Simulation summary

With DFT (r2SCAN), we obtain for the (11-20) surface of CrTi2ZrN4 (R3m) (6.1 Å film) a surface formation energy of 2.59 J/m².
Calculations on monoclinic Sc<sub>6</sub>Ge<sub>2</sub>PTe<sub>3</sub>(010) surface (C2/m) (17.7 Å thick film) with hybrid DFT (HSE06) (remark: doubtful: it includes the strain energy of another functional's geometry) yield a surface formation energy of 1.26 J/m².
Calculations on orthorhombic Pt<sub>3</sub>Au(110) surface (Pmmm) (11.4 Å thick film) with DFT (r2SCAN) yield a surface formation energy of 1.48 J/m².
With MACE-MPA-0 (machine-learned potential), we obtain for rhombohedral CsNdS<sub>2</sub>(11-20) surface (R-3m) (4.2 Å thick film) a surface formation energy of 0.39 J/m².
Calculations on tetragonal CoPt<sub>4</sub>Zn(110) surface (P4/mmm) (5.8 Å thick film) with DFT (r2SCAN) (remark: doubtful: it includes the strain energy of another functional's geometry) yield a surface formation energy of 2.05 J/m².
With DFT (r2SCAN), we obtain for cubic AgCuSn(110) surface (F-43m) (6.4 Å thick film) a surface formation energy of 0.88 J/m².
Calculations on orthorhombic TiMnSb(001) surface (Pnma) (11.7 Å thick film) with PET-OMat-S (machine-learned potential) yield a surface formation energy of 1.40 J/m².
Calculations on tetragonal Co<sub>2</sub>NiAg(100) surface (I4/mmm) (7.1 Å thick film) with hybrid DFT (HSE06) (remark: doubtful: it includes the strain energy of another functional's geometry) yield a surface formation energy of 1.18 J/m².